Computed values

[ωB97M-V//r²SCAN+rVV10] amorphous HfO2 with 6.7 OH per nm², reaction HfCl4 → HfCl3* + Cl* at a full inhibitor layer of ethanethiol (bound by EtSH + OH* → C2H5S* + H2O; 3.3 per nm²), 1.19 nm² cell (remark: not checked against measurements; one patch of a glass that a learned potential made; the top may be a constrained point on the way into the layer): transition-state energy (relative to the separated reactants) = -0.47 eV, shift of the transition-state energy by the inhibitor (inhibited less uninhibited surface, each at its best site) = 2.08 eV
[r²SCAN+rVV10//rev-vdW-DF2] cyclo[C(CCH2)CHCHCHCH] adsorbate on the Ni-terminated δ-Ni2Si(100) facet (axes b < a < c) (remark: the same calculation in rev-vdW-DF2 missed its lab check): adsorption energy (negative if bound) = -3.34 eV, formation energy (against CH4(g) and H2(g)) = 8.07 eV
[HSE] SiO2 on (001) silicon, Si dangling bond (backed by three Si, a model of the Pb1 centre) with added O near the interface, 0.7 Å into the Si from interface 2 (remark: one site in one model; the site was built around H, so may be tight; a lower structure may be missing; not checked against measurements): binding energy (positive if bound) relative to a free O atom (charge -1 before and after) = 5.34 eV
[ωB97X-D3(BJ)] complex of WHF5 with Al(CH3)2F formed when WF6 and AlH(CH3)2 exchange ligands in the gas phase, singlet: entropy at 298 K and 1 bar relative to the separated reactants = -163.0 J/(mol K), F-Al distance (additional bond between the two reactants) = 1.85 Å, F-Al Mayer bond order (additional bond between the two reactants) = 0.52, total Hirshfeld charge on the first reactant's atoms = -0.13 e
[B2GP-PLYP-D3(BJ)//ωB97X-D3(BJ)] dissociative electron attachment to gas-phase SbHBr yielding SbBr⁻ + H (remark: not checked against measurements): thermochemical threshold energy at 0 K = 0.89 eV
[a collision-limit estimate on CCSD(T)//PBE0-D3(BJ)] the gas-phase reaction Ga(OtBu)3 → Ga(OtBu)2 + OtBu (remark: not checked against measurements): log10 of an upper bound on the high-pressure rate constant in s⁻¹ (200 °C) = -23.2, log10 of an upper bound on the high-pressure rate constant in s⁻¹ (300 °C) = -15.4, log10 of an upper bound on the high-pressure rate constant in s⁻¹ (400 °C) = -10.0
[a collision-limit estimate on ωB97M(2)//PBE0-D3(BJ)] the gas-phase reaction Mo(MeCp)(CO)2(NO) → Mo(MeCp)(CO)(NO) + CO (remark: not checked against measurements): log10 of an upper bound on the high-pressure rate constant in s⁻¹ (200 °C) = -5.1, log10 of an upper bound on the high-pressure rate constant in s⁻¹ (300 °C) = -1.0, log10 of an upper bound on the high-pressure rate constant in s⁻¹ (400 °C) = 1.8
[rev-vdW-DF2] the reaction CH3CH2CH2CH* → CH3CH2CH2C* + H* on Al/Ni-terminated NiAl(110) (remark: this method missed its lab check): activation barrier from the adsorbed reactant = 0.35 eV
[rev-vdW-DF2] H/Si(100)-(2×1) at 1 ML coverage (one H on each dimerized Si), band of the antisymmetric C-H stretch of CH2 bonded to C and Si (mixed with the antisymmetric C-H stretch of CH2 bonded to two C; one mode per cell) at the reacting site after the step Si-H* + Si(nPr)Cl3 → Si-Si(nPr)Cl2* + HCl, 1.2 nm² cell (remark: the product may have lower forms): mean length of the stretching bonds = 1.107 Å
[PBE0-D3(BJ)//ωB97X-D3(BJ)] gas-phase protolysis MoOCl4 + CH3CH(CH3)OH → MoO(CH3CH(CH3)O)Cl3 + HCl (remark: the same calculation in ωB97M-V missed its lab check on transition metals' reaction enthalpies): reaction enthalpy at 298 K = -38.6 kJ/mol
[r²SCAN on PBEsol geometries] TiSi2 in Cmcm, randomly placed Si atoms on Ti sites, 6.1 per 100 lattice sites, or 18% of the Ti sites (remark: many defects may have changed form on relaxing): rough share of the projected density of states at the Fermi level (on Ti) = 73 %, rough share of the projected density of states at the Fermi level (on Si) = 27 %
[ωB97X-D3(BJ)] gaseous Ir(O)H⁻, doublet, anion of: hydridooxoiridium: Ir-O distance = 1.717 Å, Ir-H distance = 1.607 Å, H-Ir-O angle = 124 degrees